Computed values

Q: What does PBEsol+DMFT give for tetragonal TaNi (space group P4/nmm, no. 129)?
A: The largest persistent d-electron local moment in the paramagnet is 0.035 μB, the max. instantaneous d moment is 1.041 μB and the mass enhancement m*/m is 1.106.

Task: estimate the PBEsol+DMFT result for Ca2NiPtN (space group P4/mmm).
Answer: largest persistent d-electron local moment in the paramagnet 0.162 μB, max. instantaneous d moment 0.967 μB and mass enhancement m*/m 1.321

Task: estimate the PBEsol+DMFT result for orthorhombic Nb₂Co₃Al (space group Cmmm, no. 65).
Answer: largest persistent d-electron local moment in the paramagnet 0.314 μB, max. instantaneous d moment 1.738 μB and mass enhancement m*/m 1.435

Task: estimate the PBEsol+DMFT result for trigonal CrCdAlF₆ (space group P312, no. 149).
Answer: largest persistent d-electron local moment in the paramagnet 2.936 μB and max. instantaneous d moment 3.016 μB

Q: What does PBEsol+DMFT give for orthorhombic RuIrGeSi (space group Cmmm, no. 65)?
A: The largest persistent d-electron local moment in the paramagnet is 0.072 μB, the max. instantaneous d moment is 1.435 μB and the mass enhancement m*/m is 1.064.

Q: What does PBEsol+DMFT give for hexagonal In₃VNi₂Se₆ (space group P6̄2m, no. 189)?
A: The largest persistent d-electron local moment in the paramagnet is 0.432 μB, the max. instantaneous d moment is 1.837 μB and the mass enhancement m*/m is 1.278.

Q: What does PBEsol+DMFT give for MnPd2Pb (space group Fm-3m) (-1.2% biaxial strain in the (001) plane)?
A: The largest persistent d-electron local moment in the paramagnet is 4.024 μB and the max. instantaneous d moment is 4.095 μB.

Q: What does PBEsol+DMFT give for trigonal HfZr₂NbN₄ (space group P3m1, no. 156)?
A: The largest persistent d-electron local moment in the paramagnet is 0.059 μB, the max. instantaneous d moment is 1.581 μB and the mass enhancement m*/m is 1.014.

Task: estimate the PBEsol+DMFT result for ThCr2Si2-type BaRu₂As₂.
Answer: largest persistent d-electron local moment in the paramagnet 0.000 μB, max. instantaneous d moment 1.465 μB and mass enhancement m*/m 1.121

Q: What does PBEsol+DMFT give for MnIr2 (space group Cmmm)?
A: The largest persistent d-electron local moment in the paramagnet is 2.572 μB and the max. instantaneous d moment is 3.072 μB.

Task: estimate the PBEsol+DMFT result for tetragonal ZrNbP (space group I4/mmm, no. 139).
Answer: largest persistent d-electron local moment in the paramagnet 0.000 μB, max. instantaneous d moment 1.685 μB and mass enhancement m*/m 1.034

Task: estimate the PBEsol+DMFT result for MnP-type nickel monosilicide (space group Pnma, no. 62) (uniaxial [001] strain of -3%).
Answer: largest persistent d-electron local moment in the paramagnet 0.018 μB, max. instantaneous d moment 0.971 μB and mass enhancement m*/m 1.102

Task: estimate the PBEsol+DMFT result for orthorhombic Ti₂CuAl₃ (space group Cmmm, no. 65).
Answer: largest persistent d-electron local moment in the paramagnet 0.201 μB, max. instantaneous d moment 1.662 μB and mass enhancement m*/m 1.206

Task: estimate the PBEsol+DMFT result for NiPSe (space group P3m1).
Answer: largest persistent d-electron local moment in the paramagnet 0.042 μB, max. instantaneous d moment 1.036 μB and mass enhancement m*/m 1.063

Task: estimate the PBEsol+DMFT result for cubic Pd₂P (space group Fm3̄m, no. 225).
Answer: largest persistent d-electron local moment in the paramagnet 0.007 μB, max. instantaneous d moment 0.801 μB and mass enhancement m*/m 1.045

Task: estimate the PBEsol+DMFT result for TiCoIrSn (space group I-4m2).
Answer: largest persistent d-electron local moment in the paramagnet 0.324 μB, max. instantaneous d moment 1.570 μB and mass enhancement m*/m 1.387

Q: What does PBEsol+DMFT give for monoclinic V₂Ga₃ (space group C2/m, no. 12)?
A: The largest persistent d-electron local moment in the paramagnet is 0.207 μB, the max. instantaneous d moment is 1.900 μB and the mass enhancement m*/m is 1.274.

Task: estimate the PBEsol+DMFT result for Co4Ni3Pt3Cu2 (space group I4/mmm).
Answer: largest persistent d-electron local moment in the paramagnet 1.324 μB, max. instantaneous d moment 1.797 μB and mass enhancement m*/m 2.866

Q: What does PBEsol+DMFT give for tetragonal YRh₂NiB (space group P4/mmm, no. 123)?
A: The largest persistent d-electron local moment in the paramagnet is 0.017 μB and the max. instantaneous d moment is 1.194 μB.

Task: estimate the PBEsol+DMFT result for tetragonal VAgGa₂ (space group P4/mmm, no. 123).
Answer: largest persistent d-electron local moment in the paramagnet 0.271 μB, max. instantaneous d moment 1.854 μB and mass enhancement m*/m 1.275

Q: What does PBEsol+DMFT give for TiWInC (space group P-6m2)?
A: The largest persistent d-electron local moment in the paramagnet is 0.051 μB, the max. instantaneous d moment is 1.568 μB and the mass enhancement m*/m is 1.053.

Task: estimate the PBEsol+DMFT result for L10 NiPd (space group P4/mmm).
Answer: largest persistent d-electron local moment in the paramagnet 0.656 μB, max. instantaneous d moment 1.058 μB and mass enhancement m*/m 2.687

Task: estimate the PBEsol+DMFT result for cubic LiZrRhSi (space group F4̄3m, no. 216).
Answer: largest persistent d-electron local moment in the paramagnet 0.034 μB and max. instantaneous d moment 1.209 μB

Task: estimate the PBEsol+DMFT result for La2NiZnB (space group P4/mmm).
Answer: largest persistent d-electron local moment in the paramagnet 0.069 μB, max. instantaneous d moment 1.068 μB and mass enhancement m*/m 1.062